Simulation summary

| Compound | Space group | Case | Functional | Phonon frequency below which 50% of the heat is carried [1/cm] | Phonon frequency below which 90% of the heat is carried [1/cm] |
|---|---|---|---|---|---|
| Ba2AlTaO6 | Fm-3m | at 300 K | DFT (r2SCAN) | 73 | 299 |
| chromatite (CaCrO4) | - | at 600 K | DFT (r2SCAN) | 72 | 194 |
| Heusler Fe2VAl | - | at 300 K | DFT (r2SCAN) | 202 | 302 |
| L10 FeNi | P4/mmm | at 300 K | DFT (r2SCAN) | 167 | 236 |
| CsIn3 | I-4m2 | at 300 K | DFT (r2SCAN) | 20 | 59 |
| Y2Si4CN6 | P21/c | at 600 K | DFT (r2SCAN) | 144 | 608 |
| BaCaZnBi2 | Cmc21 | at 300 K | r2SCAN+rVV10 | 34 | 88 |
| BiGeSbO6 | P-31c | at 300 K | DFT (r2SCAN) | 65 | 314 |